First-principles data

## reaction O<sub>2</sub>* → 2 O* on Ru(0001) precovered with 3.1 Me-amd per nm², 1.59 nm² cell, Me-amd: N,N'-dimethylacetamidinate
r2SCAN+rVV10//rev-vdW-DF2 results
remark: the same calculation in rev-vdW-DF2 missed its lab check on clean surfaces' barriers
transition-state energy relative to the adsorbed reactant: 0.13 eV
reverse activation energy relative to the separately adsorbed products: 3.82 eV

## TaSi<sub>2</sub> (#180), free-standing 1.31 nm thick (0001) film, 6-monolayer film, J ∥ [11-20], 300 K
PBEsol + non-self-consistent spin-orbit coupling on rescaled r2SCAN geometries results
remark: not checked against measurements
ballistic electrical conductance per unit transverse length: 8.41 G₀/nm
ballistic conductance per unit cross-sectional area: 0.498 ×10¹⁵ S/m²
ballistic conductance per unit area normalised by its bulk value: 1.34
ratio of electrical conductivity to that of the bulk for a common constant relaxation time: 0.979

## α-Al<sub>2</sub>O<sub>3</sub>, Ge<sub>Al</sub>–Ge<sub>Al</sub> center, charge -1, spin 1/2, about C1 symmetry, nucleus: Ge with 6 O at 2.05 to 2.31 Å, part of the defect, 3.43 Å from the atom with the most spin
PBEsol on HSE06 geometries results
remark: this charge is never the stable one; the isotropic part lacks core polarization
isotropic ⁷³Ge hyperfine constant: -12.4 MHz
anisotropic ⁷³Ge hyperfine coupling constant b (A∥ = a + 2b): -0.08 MHz

## reaction Cu(hfac)2(g) + 4 O2(g) + 2 NH3(g) → Cu(s) + Hhfac(g) + 5 CO2(g) + N2(g) + 6 HF(g), Hhfac: hexafluoroacetylacetone (enol), hfac: hexafluoroacetylacetonate
ωB97M(2) with measured sublimation enthalpies results
remark: the same calculation in ωB97M-V missed its lab check
ΔH(298 K) of reaction: -20.12 eV

## Ge(100)-(2×1), with one H on each dimer atom, C atom (in C4H12NSi; bonded to 2 H, N and C; one of 2 alike) of the adsorbed product of the step Ge-H* + SiH2(NEt2)2 → Ge-SiH2(NEt2)* + HNEt2, coverage 0.78 per nm²
HSE06 ΔSCF on r2SCAN+rVV10 geometries results
remark: its lab check passed, but had no case like this; the product may have lower forms
binding energy E<sub>b</sub> of the carbon 1s level with respect to the vacuum level of the surface without adsorbates (calibrated to one measured line): 290.53 eV

## amorphous gallium-zinc oxide (1:1 Ga:Zn), O atom (bonded to 1 Ga and 2 Zn; 3.52 Å from the defect) at an O vacancy (charge 0; the missing O was bonded to 1 Ga and 3 Zn; nearest metals Zn at 1.6 Å, Ga at 1.6 Å, Zn at 1.8 Å, Ga at 3.0 Å and Zn at 3.0 Å)
HSE06 on r2SCAN geometries results
remark: such values missed their lab check; a learned potential made the glass
¹⁷O NMR quadrupolar coupling parameter C_Q: 4.89 MHz

## amorphous indium-zinc oxide (2:1 In:Zn), O atom (bonded to 1 In and 3 Zn; to 2 In and 2 Zn without the defect; 3.66 Å from the defect) at an O vacancy holding one H (charge -1; as H on metal; the missing O was bonded to 3 In; nearest metals In at 1.7 Å, In at 2.3 Å, In at 2.5 Å, In at 3.0 Å and In at 3.0 Å)
r2SCAN meta-GGA results
remark: not checked against measurements; a learned potential made the glass; the structure isn't a minimum in HSE06; it may ionize in a larger cell; metals trap two of the electrons, and in HSE06 such forms are almost never as stable as charge +1; without the cell's charged background, about 0.2 eV higher per unit of positive charge; with the core hole its sign may differ
O 1s binding energy shift without final-state effects, relative to the O average in the defect-free film: -0.41 eV
initial-state O 1s core-level binding energy shift relative to the same atom in the defect-free structure: -0.28 eV

## amorphous In-Ga-Zn oxide (In:Ga:Zn = 3:1:2), Zn atom (bonded to 4 O; 2.67 Å from the defect) at interstitial H (charge -1; as a hydroxyl; nearest metals In at 2.5 Å, In at 2.6 Å, Zn at 2.6 Å, Zn at 2.7 Å and Zn at 2.7 Å)
r2SCAN meta-GGA results
remark: not checked against measurements; a learned potential made the glass; metals trap two of the electrons, and in HSE06 such forms are almost never as stable as charge +1; includes a lasting rearrangement of the glass; without the cell's charged background, about 0.2 eV higher per unit of positive charge; with the core hole its sign may differ
Zn 1s binding energy shift without final-state effects, relative to the Zn average in the defect-free film: -0.18 eV
initial-state Zn 1s core-level binding energy shift relative to the same atom in the defect-free structure: -0.32 eV